Simulation summary

Crystal, Symmetry, Functional, E_f [eV atom⁻¹]
InGa5N3Sb3, Cm, LDA, -0.14